Simulation summary

r2SCAN run on cubic Sr₂BiAlO₆ (Fm3̄m, #225) finished: ρ_calc = 6.72 g/cm^3, energy above the lowest-energy combination of other phases = 36 meV atom⁻¹, crystal binding energy relative to isolated atoms = 5.12 eV per atom
r2SCAN run on monoclinic ordered Ta₁.₂₅Nb₀.₇₅C (P2₁/m, #11), neutral C vacancy defect (Vac_C), under carbon-rich conditions finished: energy of formation = 3.29 eV
r2SCAN run on orthorhombic ScZr₂V₃N₃ (Pmmn, #59) finished: magnetic moment per atom = 0.00 μB per atom
r²SCANh run on Hf3WMo(PO4)6 (R3) finished: calculated minimum direct band gap = 2.92 eV, calculated SOC-corrected band gap = 2.84 eV, ρ_calc = 4.79 g/cm^3, energy above the lowest-energy combination of other phases = 76 meV atom⁻¹
r2SCAN run on LiSr2Mg2GaN4 (C2/m) finished: atomic volume = 13.6 Å3/atom
r2SCAN run on MgCu3 (R-3m) finished: atomic volume = 13.8 Å3/atom
learned potential, on a structure that it relaxed and DFT didn't run on tetragonal CoNi₂OsIr₂Pt₄ (105) (P4/mmm, #123), slab: large finished: MLIP adsorption energy of N (MLIP-relaxed structure, no DFT relaxation) = -0.33 eV, MLIP adsorption energy of O (MLIP-relaxed structure, no DFT relaxation) = 0.48 eV, MLIP-predicted adsorption energy difference (N minus O) at the MLIP-optimized geometry without DFT reoptimization = -0.80 eV
HSE06 run on hexagonal ZnMoN₂ (P6₃mc, #186) finished: calculated minimum direct band gap = 2.04 eV, calculated SOC-corrected band gap = 0.53 eV
r2SCAN run on orthorhombic UReB₄ (Cmmm, #65) finished: E_f = -0.58 eV per atom
HSE06 run on rhombohedral BaPt₄P₆ (R3̄, #148) finished: calculated energy band gap = 1.33 eV
r2SCAN run on rhombohedral Pt₂Hf₅N₄ (R3̄m, #166) finished: elastic shear modulus = 107 GPa, Young's modulus = 278 GPa
r²SCAN+rVV10 run on (CS2)(S12) (R-3m), (11-20) surface finished: surface energy per unit area = 0.15 J/m^2
r²SCANh run on CdGa15As15Po (Cm) finished: E_f = -0.42 eV per atom
r²SCAN+rVV10 run on triclinic Hg₂Mo₃I₈ (P1̄, #2) finished: magnetic moment per atom = 0.00 μB per atom
r2SCAN run on Y3SiO5N (Cmc21) finished: E_f = -3.35 eV per atom
r2SCAN run on hexagonal triiron silicide (Fe₃Si) (P6₃/mmc, #194) finished: magnetic moment per atom = 1.79 μB per atom [measured: Fe3Si (D0_3, Fm-3m): saturation moment per atom 1.27 μB (6.5 K, bulk, prepared at 800 C)]